We ran rev-vdW-DF2 on Pd substituting for one Ru atom 3.9 Å beneath the stepped Ru(10-15) surface (remark: this method missed its lab check on pure metals) and found that its substitutional energy of Pd at the Ru site (μ_Pd and μ_Ru from the pure solids) is 0.48 eV.